Compound, Space group, Functional, Quadrupole coupling size (Pd) [MHz], Highest NQR line (Pd) [MHz], Field gradient Vzz (Zn) [×10²¹ V/m²], Field gradient's asymmetry (Zn), Quadrupole coupling size (Zn) [MHz], Highest NQR line (Zn) [MHz]
TaPd2Zn, P4/mmm, r²SCAN, 3.31, 0.994, -0.17, 0.00, 0.488, 0.146